First-principles data

formula  symmetry  system  method  surface formation energy [J/m²]
(11-20) rhombohedral AgGaNBr surface  R3m  6.7 Å film  PBE+D3  0.70
(111) cubic W₃Ag surface  Pm-3m  4.6 Å film  PET-OMat-S (machine-learned potential)  2.08